We ran HSE06 on a S-for-Se substitution (SSe) (next to 1 Mo and 2 Ti) in a sheet of Ti₂ZrMoSe₈ (1 in every 16 substituted) and found that its vacuum work function is 5.71 eV.

We ran r2SCAN+D3(BJ) on an isolated sheet of TaSnSSe₃ (Pm, No. 6) (2 monolayers) (remark: doubtful) and found that its vacuum work function is 5.28 eV.

When the LaGa₃ (001) surface (C2/m, No. 12) (13.9 Å thick film) is calculated with HSE06, the vacuum work function is 3.91 eV.

When the MoRu₂Co (112̄0) surface (P6̄m2, No. 187) (5.4 Å thick film) is calculated with PBEsol, the vacuum work function is 4.41 eV.

When the Co₂Ni₃Al₂ (110) surface (C2/m, No. 12) (9.8 Å thick film) is calculated with PBEsol, the vacuum work function is 4.54 eV.

We ran HSE06 on the Rh₂Ge (100) surface (Pnma, No. 62) (8.1 Å thick film) and found that its vacuum work function is 4.55 eV.

We ran PBEsol on the TiRu₂Ni₃Al₄ (110) surface (P4mm, No. 99) (4.2 Å thick film) and found that its vacuum work function is 4.66 eV.

When the (001) surface of BaSr2Pd (Cmcm) (20.7 Å film) is calculated with PBEsol, the vacuum work function is 2.50 eV.